First-principles data

Calculations on the reaction 1/2 H2(g) → H(surface) on rearranged bare β-Ga2O3(010) after hydrogen adsorption to a coverage of 10.2 nm⁻² (1.37 nm² cell) with HSE06//r2SCAN+rVV10 (remark: not checked against measurements; a rebuilt layer, which a real surface needn't reach) yield a ΔE_r averaged over coverage from 0 to this value of -0.53 eV and a ΔE_r averaged over the coverage interval starting at 7.3 nm⁻² and ending at this coverage of -0.39 eV. Calculations on N on O's site next to a vacancy of In in InGaZnO4 (P2/m) (Ga and Zn ordered in rows, charge +2, C1 symmetry, local vibrational mode: the highest of 3) with r2SCAN (remark: its lab check passed, but had no case like this) yield a harmonic frequency of 1276 cm⁻¹ and a harmonic LVM frequency (defect nitrogen as ¹⁵N instead of ¹⁴N) of 1254 cm⁻¹. With RPBE//rev-vdW-DF2, we obtain for *CH3NCCH + *O → *CH2NCCH + *OH on Ru(10-11) an activation energy E_a (reference: reactants adsorbed separately) of 1.72 eV. With B3LYP-D4/C-PCM, we obtain for the fourth transition state in the aqueous cleavage of the Si-N bond of Si(NH2)3-NHSiF3 (a cluster model of silicon nitride) by water (helped by H3PO4) (3 further explicit waters, etchant at 1 mol/L, associative path; at this point: H transfer) a length of the Si–N bond to the leaving group of 1.943 Å and a magnitude of the unstable-mode frequency of 770 cm⁻¹. With PBE0-D3(BJ)//ωB97X-D3(BJ), we obtain for gas-phase dissociative electron capture by [BBr3(py)] producing [BBr3]⁻ and neutral pyridine (py: pyridine) (remark: not checked against measurements) a thermochemical threshold E_th(0 K) of 0.32 eV. Calculations on the reaction Rh(EtCp)* + O* → Rh* + cyclo[C(CH2CH3)(O)CHCHCHCH]* on Rh(111) with optB88-vdW//rev-vdW-DF2 (remark: this method puts whole depositions too far uphill) yield a ΔE_rxn (species adsorbed separately) of 1.25 eV. With HSE06, we obtain for substitutional Br on the O site in quartz (silica) (P3221) (net spin 1 μB at charge 0 and 0 μB at charge -1) an E(0/1-) - E_VBM of 5.69 eV and an E_CBM - E(0/1-) of 2.13 eV. With r2SCAN, we obtain for a Si dangling bond (backed by two Si and one O) near the interface of SiO2 on Si0.75Ge0.25(001) strained to Si (0.7 Å into the Si0.75Ge0.25 from interface 2, total charge 0, reaction: Si-H + HF → Si-F + H2) (remark: one path at one site in one model; an end point may not be fully relaxed; not checked against measurements) an energy of the initial state with respect to a lone neutral passivated site and a free HF molecule of 0.00 eV, a transition-state energy relative to the isolated neutral passivated site and gas-phase HF of 1.23 eV and a ΔE_rxn (separated reactants → separated products) of -1.13 eV. With PBE0-D3(BJ)//ωB97X-D3(BJ), we obtain for the dissociation of GeHF2Cl into GeHFCl and F in the gas phase (remark: not checked against measurements) a 0 K bond dissociation energy of 5.20 eV. With HSE06//r2SCAN+rVV10, we obtain for partially Cl-substituted Si(110):H (one H per top Si atom, 2.4 H nm⁻² exchanged for Cl) (1.25 nm² cell) (remark: r2SCAN+rVV10 missed its lab check on level shifts) an energy of the highest occupied electronic state in the slab's upper half, with the vacuum level at zero of -5.55 eV and an E_LUMO − E_vac for the upper half of the slab of -3.91 eV. With B2GP-PLYP-D3(BJ)//ωB97X-D3(BJ), we obtain for the gas-phase dissociative ionization e⁻ + CH2 → CH + H⁺ + 2 e⁻ (remark: not checked against measurements) a thermochemical threshold E_th(0 K) of 17.90 eV. Calculations on the reaction Hf(NMe2)4 → Hf(NMe2)3* + NMe2* (Hf(NMe2)4 = tetrakis(dimethylamido)hafnium) on OH-terminated amorphous Ta2O5 (4.7 OH nm⁻²) (1.27 nm² cell) with r2SCAN+rVV10 (remark: this method missed its lab check on barriers; crowded by its periodic images; one patch of a glass that a learned potential made; the slab has a lower form) yield an activation barrier from the adsorbed state of 0.30 eV and an E_TS − E(separated reactants) of -1.91 eV. With HSE06 (relaxed in HSE06), we obtain for F on O's site in amorphous In-Ga oxide (In:Ga = 1:5) (at an O site originally bonded to Ga at 1.91 Å, Ga at 2.06 Å, Ga at 2.07 Å, In at 2.33 Å) (remark: a learned potential made the glass; not checked against measurements; one site in one model) a ΔE_rxn of O vacancy filling (½F2 reference, charge 0 → +1, E_F = E_C, negative when favored) of -4.35 eV and a ΔE_rxn of O vacancy filling (½F2 reference, charge +2 → +1, E_F = E_C, negative when favored) of -4.71 eV. Calculations on methoxo(methyl)bis(methylcyclopentadienyl)hafnium adsorbed on bare W(110) slab (1.13 nm² cell) with optB88-vdW//r2SCAN+rVV10 (remark: not checked against measurements; crowded by its periodic images; the adsorbed molecule has a nearly broken bond) yield a molecular adsorption energy (negative if bound) of -2.43 eV. Calculations on the Mo(CO)5* fragmentation step giving Mo(CO)4* + CO* on an Mo(110) slab with RPBE//rev-vdW-DF2 (remark: this method puts whole depositions too far uphill) yield a ΔE_rxn (species adsorbed separately) of -0.50 eV. Calculations on C on O's site in a stack of amorphous HfO2 between W(110) electrodes with 6.2 more O per nm² (1.0 Å from the electrode's outer plane at interface 1, at a site bonded to 1 Hf + 2 W, 8.8×10¹³ per cm²) with HSE06 (remark: one site in one model) yield a Bader charge transfer from defect to electrode, in electrons gained by the electrode of -0.46 and a QTAIM atomic charge of C of -1.63 e.